Computed values

HSE12 gives BaYPt2(110) [P4/mmm, #123] (5.0 Å slab) (remark: doubtful) a density of states within about 0.2 eV of the Fermi level of 0.348 states/eV per atom.

HSEsol gives Mg4NbPd5 [P4/mmm, #123] a density of states within about 0.2 eV of the Fermi level of 0.313 states/eV per atom.

r2SCAN gives CaAu2GaAl [P4/nmm, #129] a density of states within about 0.2 eV of the Fermi level of 0.403 states/eV per atom.

r2SCAN gives the (001) surface of TiNb2Mo6 [P-1] (15.1 Å film) a density of states within about 0.2 eV of the Fermi level of 0.762 states/eV per atom.

r2SCAN+SOC predicts that Sc4InGaN2(11-20) [P-6m2, #187] (6.4 Å slab) has a density of states within about 0.2 eV of the Fermi level of 0.651 states/eV per atom.

HSE06 predicts that a (100)-oriented film of AgIn (around 13 Å in thickness, indices relative to the ordered structure's axes, outermost In exchanged for Sn) has a density of states within about 0.2 eV of the Fermi level of 0.357 states/eV per atom.

LDA predicts that Mn2ZnGa(110) [Fm-3m, #225] (8.3 Å slab) has a density of states within about 0.2 eV of the Fermi level of 0.827 states/eV per atom and a largest spin moment on one atom of 3.505 μB.

r2SCAN gives Mn2IrSi [F-43m] a density of states within about 0.2 eV of the Fermi level of 0.924 states/eV per atom, a mean Fermi velocity of 3.074 10⁵ m/s, a spin polarisation near the Fermi level of -56.42 % and a largest spin moment on one atom of 3.769 μB.

PBEsol gives BaPd2Ge(11-20) [R-3m, #166] (4.4 Å slab) a density of states within about 0.2 eV of the Fermi level of 0.356 states/eV per atom.

PBEsol predicts that Mg3Pd3Ga2(001) [Cmcm, #63] (6.5 Å slab) (remark: doubtful) has a density of states within about 0.2 eV of the Fermi level of 0.316 states/eV per atom.

PBEsol gives La2Ni(110) [C2/m, #12] (7.0 Å slab) a density of states within about 0.2 eV of the Fermi level of 1.373 states/eV per atom.

PBEsol predicts that Ta2W2Mo(10-11) [R-3m, #166] (11.3 Å slab) has a density of states within about 0.2 eV of the Fermi level of 0.834 states/eV per atom.

PBEsol predicts that AgAl5 [P-3m1, #164] has a density of states within about 0.2 eV of the Fermi level of 0.400 states/eV per atom.

r2SCAN+D3(BJ) gives Zr2RuGe2(100) [P4/mbm, #127] (16.1 Å slab) a density of states within about 0.2 eV of the Fermi level of 0.514 states/eV per atom.

r2SCAN+D3(BJ)+SOC gives ZrTa8Nb2(001) [C2/m, #12] (7.1 Å slab) a density of states within about 0.2 eV of the Fermi level of 1.095 states/eV per atom.

PBEsol predicts that BaPd2Ag4 [I4/mmm] has a density of states within about 0.2 eV of the Fermi level of 0.342 states/eV per atom, a shear modulus (Hill average) of 29.39 GPa, a Young's modulus (Hill average) of 79.93 GPa, an elastic constant C11 of 122.7 GPa, an elastic constant C12 of 100.9 GPa and an elastic constant C13 of 60.42 GPa.